DFT results

At the PET-OMat-S (machine-learned potential) level, Zn2GeSiP4 in I-42m shows a formation energy per atom of -0.25 eV per atom.